formula  case  functional  remark  thermochemical threshold Eth(0 K) [eV]
gas-phase dissociative electron attachment e⁻ + AlMe2(NCO) → AlMe2 + NCO⁻  -  PBE0-D3(BJ)//ωB97X-D3(BJ)  not checked against measurements  1.91
gas-phase dissociative electron attachment e⁻ + SiH2(SMe) → SiH2 + SMe⁻  -  PBE0-D3(BJ)//ωB97X-D3(BJ)  not checked against measurements  1.22
Ir(OH)⁺ + OH + 2e⁻ channel in electron ionization of gas-phase Ir(OH)₂  -  CCSD(T)//ωB97X-D3(BJ)  not checked against measurements; a ground state's spin is unsure  12.77
the gas-phase dissociative ionization e⁻ + Hf(OEt)4 → Hf(OEt)3⁺ + OEt + 2 e⁻  -  r2SCAN-D4//ωB97X-D3(BJ)  not checked against measurements; a structure keeps a stray imaginary mode  10.66
the gas-phase ion-pair formation e⁻ + HfHF → HfH⁺ + F⁻ + e⁻  -  CCSD(T)//ωB97X-D3(BJ)  not checked against measurements  10.28
gas-phase electron-impact dissociative ionization AsH₂Br + e⁻ → Br⁺ + AsH₂ + 2e⁻  -  r2SCAN-D4//ωB97X-D3(BJ)  not checked against measurements  14.44
the gas-phase dissociative ionization e⁻ + ZrCl3(Me-amd) → ZrCl3⁺ + Me-amd + 2 e⁻  Me-amd: N,N'-dimethylacetamidinato  PBE0-D3(BJ)//ωB97X-D3(BJ)  not checked against measurements  12.45
gas-phase ion-pair formation e⁻ + nPrOH → CH3CH2CH2O⁺ (rearranged) + H⁻ + e⁻  parent molecule: 1-propanol  PBE0-D3(BJ)//ωB97X-D3(BJ)  not checked against measurements  9.79